Calculated properties

Calculations on the (100) surface of TiTaCo2Si2 [Pmn21] (3.6 Å film) with GGA-PBEsol yield a surface formation energy of 2.6 J m-2.
Calculations on the (11-20) surface of SnGe2SeTe2 [P3m1, #156] (film thickness 4.1 Å) with DFT-LDA yield a surface formation energy of 0.4 J m-2.
With DFT-LDA, we obtain for the (11-20) surface of ScCu2GaO4 [P-3m1, #164] (film thickness 4.6 Å) (remark: doubtful: it includes the strain energy of another functional's geometry) a surface formation energy of 1.3 J m-2.
Calculations on the (100) surface of CoNiAl2 [P21] (9.1 Å film) with GGA-PBEsol yield a surface formation energy of 2.0 J m-2.
With GGA-PBEsol, we obtain for the (010) surface of RhWO2S2 [Cmmm, #65] (film thickness 12.0 Å) a surface formation energy of 0.7 J m-2.
Calculations on the (110) surface of K [Im-3m] (11.1 Å film) with vdW-DF2 yield a surface formation energy of 0.2 J m-2. Experimentally, K (bcc, Im-3m) has a mean surface energy of 0.149 J/m².
Calculations on the (110) surface of Nb2VCN2 [I4/mmm, #139] (film thickness 4.3 Å) with r²SCAN yield a surface formation energy of 1.3 J m-2.
With PET-OMat-S (machine-learned potential), we obtain for the (11-20) surface of NbAl [P-6m2, #187] (film thickness 10.3 Å) a surface formation energy of 1.7 J m-2.
With GGA-PBEsol, we obtain for the (11-20) surface of wurtzite AlN [P63mc] (4.7 Å film) a surface formation energy of 2.5 J m-2.
Calculations on the (100) surface of CsTlP2S6 [Imm2, #44] (film thickness 10.6 Å) with PET-OMat-S (machine-learned potential) yield a surface formation energy of 0.1 J m-2.
Calculations on the (110) surface of HfWFe2 [P4/mmm, #123] (film thickness 6.4 Å) with MACE-MPA-0 (machine-learned potential) yield a surface formation energy of 2.2 J m-2.
With GGA-PBE, we obtain for the (001) surface of Sc2AlN3 [I4/mmm, #139] (film thickness 13.1 Å) a surface formation energy of 0.9 J m-2.
With PBEsol+D3(BJ), we obtain for the (10-10) surface of wurtzite GaSb [P63mc, #186] (film thickness 11.2 Å) (remark: doubtful: it includes the strain energy of another functional's geometry) a surface formation energy of 0.7 J m-2.
With MACE-MPA-0 (machine-learned potential), we obtain for the (11-20) surface of Pb3Si5 [R3m, #160] (film thickness 10.7 Å) a surface formation energy of 0.5 J m-2.
Calculations on the (100) surface of TiSiGe [Fdd2, #43] (film thickness 3.7 Å) with GGA-PBEsol yield a surface formation energy of 1.9 J m-2.
Calculations on the (100) surface of NbNiAl2 [I-4m2, #119] (film thickness 3.8 Å) with PET-OMat-S (machine-learned potential) yield a surface formation energy of 1.6 J m-2.
Calculations on the (100) surface of TiMoSi2 [Pmn21, #31] (film thickness 7.9 Å) with SevenNet-l3i5 (machine-learned potential) yield a surface formation energy of 1.6 J m-2.
Calculations on the (100) surface of TiPtSi2 [Pmn21, #31] (film thickness 6.0 Å) with DFT-LDA (remark: doubtful: it includes the strain energy of another functional's geometry) yield a surface formation energy of 1.6 J m-2.
With MACE-MPA-0 (machine-learned potential), we obtain for the (100) surface of beta-NaFeO2-type LiGaS2 (film thickness 6.5 Å) a surface formation energy of 0.5 J m-2.
With GGA-PBEsol, we obtain for the (10-10) surface of HfNbC2 [R-3m, #166] (film thickness 5.5 Å) a surface formation energy of 3.9 J m-2.
Calculations on the (010) surface of SiC [Cm, #8] (film thickness 5.8 Å) with non-SCC DFTB (tight binding) yield a surface formation energy of 0.3 J m-2. Experimentally, SiC (hexagonal, P63mc) has a mean surface energy of 3 J/m².
Calculations on the (110) surface of CsCl-type AuZn (film thickness 11.2 Å) with GGA-PBEsol (remark: doubtful: it includes the strain energy of another functional's geometry) yield a surface formation energy of 1.1 J m-2.
Calculations on the (100) surface of ZrSiO4 [I41/amd, #141] (film thickness 9.9 Å) with SevenNet-l3i5 (machine-learned potential) yield a surface formation energy of 0.8 J m-2.
With GGA-PBEsol, we obtain for the (10-10) surface of Zn2SSe [P63mc] (16.8 Å film) a surface formation energy of 0.5 J m-2.
Calculations on the (0001) surface of ScAu3 [P63/mmc, #194] (film thickness 7.2 Å) with PET-OMat-S (machine-learned potential) yield a surface formation energy of 1.0 J m-2.
Calculations on the (001) surface of β-SbO2 [C2/c] (6.5 Å film) with GGA-PBEsol yield a surface formation energy of 1.2 J m-2.
Calculations on the (010) surface of InGaPAs [Cm] (6.1 Å film) with GGA-PBEsol yield a surface formation energy of 0.7 J m-2.
Calculations on the (11-20) surface of GaAlO3 [R3c, #161] (film thickness 4.9 Å) with PET-OMat-S (machine-learned potential) yield a surface formation energy of 1.5 J m-2.
Calculations on the (110) surface of bcc Nb (film thickness 14.0 Å) with PET-OMat-S (machine-learned potential) yield a surface formation energy of 2.0 J m-2. In the lab, Nb (Im-3m) shows a mean surface energy of 2.21 J/m² (at melting point, in vacuum, zero creep).
Calculations on the (11-20) surface of Cd2SSe [R-3m, #166] (film thickness 5.9 Å) with PET-OMAD-S (machine-learned potential) yield a surface formation energy of 0.7 J m-2.
Calculations on the (110) surface of chalcopyrite CuAlS2 (film thickness 3.7 Å) with GGA-PBE (remark: doubtful: it includes the strain energy of another functional's geometry) yield a surface formation energy of 0.4 J m-2.
Calculations on the (001) surface of Ta2VC3 [Immm] (18.6 Å film) with GGA-PBE yield a surface formation energy of 3.5 J m-2.